First-principles data

| Compound | Symmetry | Case | Theory | Remark | Surface energy σ [J m⁻²] | observed |
|---|---|---|---|---|---|---|
| titania-B (100) | - | 11.8 Å slab | SevenNet-0 (machine-learned potential) | - | 0.69 | TiO2 (rutile, P42/mnm): mean surface energy 2.2 J/m² (surface enthalpy) |
| W | Im-3m | (111) surface, 5.5 Å film | EAM (force field) | - | 2.94 | W (Im-3m): mean surface energy 2.765 J/m² |
| Ag2CoCu (110) | P4mm | 5.8 Å slab | GGA-PBEsol | - | 1.42 | - |
| hexagonal tungsten disilicide (11-20) | - | 3.1 Å slab | GGA-PBEsol | - | 2.36 | - |
| iridium ditelluride (10-11) | P-3m1 | 8.6 Å slab | GGA-PBE | - | 0.53 | - |
| Co3Cu2 (001) | C2/m | 11.8 Å slab | GGA-PBE | doubtful: it includes the strain energy of another functional's geometry | 2.35 | - |
| copper diselenide (010) | Pnnm | 15.6 Å slab | GGA-PBE | - | 0.15 | - |
| β-tin Si | I41/amd | (001) surface, 10.6 Å film | GGA-PBEsol | - | 0.99 | Si (Fd-3m): surface energy 1.23 J/m² ({111} implied) |
| N5Nb3 (001) | Cmcm | 5.2 Å slab | PW91 | doubtful: it includes the strain energy of another functional's geometry | 1.55 | - |
| HfN2W (11-20) | P-6m2 | 3.7 Å slab | LDA | doubtful: it includes the strain energy of another functional's geometry | 1.80 | - |
| zinc-blende gallium(III) arsenide (110) | F-43m | 22.4 Å slab | GGA-PBE | - | 0.57 | surface energy 0.87 J/m² ((110) face, fracture energy, fracture experiments) |
| In5P4As | I-4m2 | (100) surface, 8.5 Å film | GGA-PBE | - | 0.54 | - |
| ordered GaP0.5As0.25Sb0.25 (010) | Cm | 6.0 Å slab | LDA | doubtful: it includes the strain energy of another functional's geometry | 0.83 | - |
| tantalum mononitride (10-10) | P63/mmc | 7.5 Å slab | r2SCAN+rVV10 | doubtful: it includes the strain energy of another functional's geometry | 2.71 | - |
| GeNiTiV (100) | Pmn21 | 4.2 Å slab | PET-OMat-S (machine-learned potential) | - | 1.67 | - |
| β-AlGaO3 (100) | - | 17.7 Å slab | PET-OMat-S+D3(BJ) (machine-learned potential) | - | 0.72 | - |
| LiNiSSe (11-20) | P3m1 | 6.9 Å slab | GGA-PBEsol | - | 0.67 | - |
| ordered InP0.6As0.4 (11-20) | R3m | 6.3 Å slab | PBEsol+D3(BJ) | doubtful: it includes the strain energy of another functional's geometry | 0.91 | - |
| bcc strontium (110) | - | 9.9 Å slab | SevenNet-l3i5 (machine-learned potential) | - | 0.14 | - |
| nickel disilicide (111) | Fm-3m | 18.7 Å slab | r²SCAN | - | 1.15 | - |
| CaAl2Si2 | P-3m1 | (11-20) surface, 6.2 Å film | PBEsol+D3 | - | 1.23 | - |
| B20 nickel monosilicide (001) | P213 | 4.5 Å slab | r²SCAN | doubtful: it includes the strain energy of another functional's geometry | 1.03 | - |
| AlGaInN3 (100) | P21 | 9.8 Å slab | r²SCAN | - | 2.03 | - |
| CoNiAl2 | P4/mmm | (110) surface, 5.9 Å film | LDA | - | 2.17 | - |